Formula & Symmetry & Theory & Result \\
\hline
Ag-Ga-Al compound Ag$_{7}$Ga$_{2}$Al$_{2}$ & Imm2, orthorhombic & r²SCAN & average Bader volume per Ag atom 19.0 Å3; average Bader volume per Ga atom 15.3 Å3; average Bader volume per Al atom 11.9 Å3 \\
Hf$_{4}$AlGeN$_{2}$ & P$\bar{6}$m2, hexagonal & r²SCAN & R at λ = 450 nm 54 %; R at λ = 550 nm 49 %; R at λ = 633 nm 52 %; R at λ = 650 nm 53 % \\
SrYSi$_{3}$ (strontium yttrium silicide) & Cmcm, orthorhombic & r²SCAN & Y 4d electron count per atom (filled states) 2.2; centroid of the occupied Y 4d PDOS (E$_{F}$ = 0) -2.06 eV; Si 3p electron count per atom (filled states) 3.2; centroid of the occupied Si 3p PDOS (E$_{F}$ = 0) -3.59 eV \\
Sr-Ir-Sn compound Sr$_{2}$Ir$_{2}$Sn & C2/c, monoclinic & r²SCAN & Ir–Ir nearest-neighbor distance 2.49 Å; minimum Ir–Sn interatomic distance 2.71 Å; minimum Sr–Ir interatomic distance 3.15 Å \\
NaLiNpBr$_{6}$ (sodium lithium neptunium bromide) & P$\bar{3}$1c, trigonal & r2SCAN+U & volume 31 Å³/atom \\
La$_{8}$Sn$_{5}$Sb (lanthanum tin antimonide) & I$\bar{4}$, tetragonal & r²SCAN & average Bader volume per La atom 26.4 Å3; average Bader volume per Sn atom 43.9 Å3; average Bader volume per Sb atom 43.7 Å3 \\
PtGe (platinum germanide) & C2/m, monoclinic & r²SCAN & Pt 5d contribution to N(E$_{F}$) in states per eV per Pt atom 0.17; Ge 4s contribution to N(E$_{F}$) in states per eV per Ge atom 0.087; Ge 4p contribution to N(E$_{F}$) in states per eV per Ge atom 0.23 \\
Y$_{3}$BeCrS$_{7}$ (yttrium beryllium chromium sulfide) & P6$_{3}$, hexagonal & r2SCAN shifted to the HSE06 gap & refractive index at 589 nm (E ⊥ c) 2.84; n$_{c}$(589 nm) 2.99 \\